r2SCAN meta-GGA run on chalcopyrite CdSnAs2, (103)-oriented surface finished: surface energy = 0.60 J/m2
r2SCAN meta-GGA run on Bi2O2S (space group Pnnm), (021)-oriented surface finished: surface energy = 0.47 J/m2
r2SCAN meta-GGA run on CoGa3 (space group P4_2/mnm), (111)-oriented surface, no spin finished: surface energy = 1.06 J/m2
r2SCAN meta-GGA run on VWO4 (space group Pbcn), (111)-oriented surface finished: surface energy = 1.39 J/m2
r²SCAN+rVV10 run on NaInSe2 (space group R-3m), (10-17)-oriented surface finished: surface energy = 0.47 J/m2
r2SCAN meta-GGA run on half-Heusler VRuSb (space group F-43m), (110) surface finished: surface energy = 1.82 J/m2
r2SCAN meta-GGA run on Heusler Ni2MnSb (space group Fm-3m), (111) surface finished: surface energy = 1.27 J/m2
r2SCAN meta-GGA run on SrCa3Pt (space group Cmmm), (010) surface finished: surface energy = 0.39 J/m2
r2SCAN meta-GGA run on Sc2Pd (space group Fd-3m), (100) surface finished: surface energy = 1.47 J/m2
r²SCAN+rVV10 run on MgInCl3 (space group P6_3/mmc), (21-31)-oriented surface finished: surface energy = 0.25 J/m2
r2SCAN meta-GGA run on Fe6Ga (space group C2/m), (311)-oriented surface finished: surface energy = 2.25 J/m2
r2SCAN meta-GGA run on Hf4GaN2 (space group Cmcm), (130)-oriented surface finished: surface energy = 1.73 J/m2
r2SCAN meta-GGA run on YTh2B6C3 (space group P6/mmm), (20-21) surface finished: surface energy = 1.85 J/m2
r2SCAN meta-GGA run on GaVO4 (space group P2/c), (010) surface finished: surface energy = 0.71 J/m2
r2SCAN meta-GGA run on HfP2S6 (space group Fdd2), (111)-oriented surface finished: surface energy = 0.26 J/m2
r2SCAN meta-GGA run on LiTl2InF6 (space group Fm-3m), (111) surface finished: surface energy = 0.30 J/m2